* amorphous-phase InGaZnO4, O atom (neighbours Zn at 1.98 Å (which has 4 O), In at 2.09 Å (5 O), In at 2.16 Å (5 O), In at 2.16 Å (5 O)), defect-free, quenched sample 1, 1 eV broadening, energy scale calibrated to ZnO's measured peak: r2SCAN with a full core hole (remark: such values missed their lab check; a learned potential made the glass) onset energy of the oxygen K-edge NEXAFS spectrum at the 0.25 Mb level 531.92 eV, centre of gravity of the oxygen K-edge X-ray absorption spectrum over 528–548 eV 538.62 eV, O K-edge XAS peak position (1st of 5 peaks) 533.3 eV, O K-edge NEXAFS peak energy (2nd peak out of 5) 536.2 eV, O K-edge absorption peak energy (3rd of 5 peaks) 539.4 eV, location of the 4th of 5 maxima in the O K-edge absorption cross-section 542.0 eV
* hydroxylated monoclinic ZrO2(-111), with 4.5 bridging OH per nm², surface Zr atom (bonded to 7 O; 1.6 Å below the adsorbate-free surface's top heavy atom) beside reacted HCOOH (split into CHO2 (on Zr) and H (on O)), coverage 0.75 per nm²: PBEsol ΔSCF on r2SCAN+rVV10 geometries (remark: its lab check passed, but had no case like this; other products may be lower; less sure for a transition metal in a compound) ΔEB(Zr 3d5/2) relative to the substrate line -0.20 eV